DFT results

compound  symmetry  system  method  remark  result
a 2-atom Ni cluster on monolayer MoSe2  -  unreacted with the surface  r2SCAN+rVV10  this method missed its lab check; rests on an intact structure that is metastable against reacting with the surface  energy of the heaped or upright form less the flat-lying form 0.91 eV
SiCH2CHCH2* on Co/Si-terminated CoSi(100)  -  -  r2SCAN+rVV10//rev-vdW-DF2  the same calculation in rev-vdW-DF2 missed its lab check; the slab's lower magnetic state isn't used  reaction energy to form it from the gases CH4, SiH4 and H2 1.74 eV
amorphous mixed oxide of indium, gallium and zinc in the atomic proportions 3:1:2  -  Ga atom (bonded to 5 O at 1.90 to 2.02 Å), quenched structure 2, no defects  LAK on r2SCAN geometries  such values missed their lab check; a learned potential made the glass  ⁷¹Ga QCC (C_Q) 12.7 MHz
nitrogen substituting for oxygen in amorphous InGaZnO4 generated with a cooling rate of 3 K/ps  -  O site with d(O–Ga) = 1.84 Å and d(O–In) = 2.06, 2.12 Å in the defect-free cell  DD-PBE0  a learned potential made the glass; not checked against measurements, and a related check on crystals missed; one site in one model  incorporation energy of ½N2 into the O vacancy (initial charge 0, final charge -1, Fermi energy at the CBM, negative if exothermic) -0.37 eV; incorporation energy of ½N2 into the O vacancy (initial charge +2, final charge -1, Fermi energy at the CBM, negative if exothermic) -1.32 eV
cubic Si (silicon)  Fd-3m  cleavage fracture on a (111) plane decorated with Ti_Si substitutional defects, Ti coverage 1.95 atoms nm⁻² or 1 per 4 primitive 1×1 cells, no net cell charge, cleavage through a 2.36 Å interlayer gap  r2SCAN  -  normal traction Tn at rigid opening δ = 2.2 Å 2.63 GPa
Ta(NtBu)(NEt2)3 adsorbed on bare W(110)  -  molecular adsorption, coverage 0.67 nm⁻²  r2SCAN+rVV10  -  largest change in C-H bond length on adsorption 0.028 Å
Ce-doped InGaZnO4 (R3m, 11.1% of Ga sites substituted, 1.4×10²¹ cm⁻³)  -  Ga and Zn ordered into separate layers, periodic impurities in the neutral charge state, lattice vectors from r2SCAN before doping, SOC off  r2SCAN  not checked against measurements; dopant states pin the Fermi level, so the carrier count is an estimate  doping-induced valence band edge shift (aligned at the host cores) 0.001 eV; spectral weight retained by the valence band edge 94 %; projection of the VBM state onto Ce 0.2 %; exchange splitting of the valence band maximum (minority minus majority spin) 0.003 eV; dopant-induced CB edge shift (host-core reference) 0.109 eV; retained spectral weight at the conduction band minimum (CBM) 80 %
Ge(111) with a full layer of Cl, one on each top Ge atom  -  etch step (*Ge)GeCl3 + HCl(g) → *GeH + GeCl4(g) (HCl breaking the last Ge-Ge back bond; once the site has reacted with 2 HCl), simulation cell with a 1.25 nm² cross-section parallel to the surface  rev-vdW-DF2//r2SCAN+rVV10  not checked against measurements; includes the strain of a crowded layer  binding energy of the reactant on the surface before reaction (negative if bound) -0.15 eV